With r²SCAN, we obtain for monoclinic AgAuBa in C2/m, No. 12 (-0.75% uniaxial strain along [100]) an atomic volume of 28.7 A^3/atom. Calculations on HfTiAu8Zn6 in Cmmm with MACE-MPA-0 (machine-learned potential) yield an atomic volume of 16.7 A^3/atom. Calculations on tetragonal Cu$_{3}$TiZr$_{2}$ in P4/mmm, No. 123 with PET-OMat-S (machine-learned potential) yield an atomic volume of 16.4 A^3/atom. With PBEsol, we obtain for monoclinic Cd$_{2}$Ti$_{5}$ in C2/m, No. 12 an atomic volume of 17.3 A^3/atom.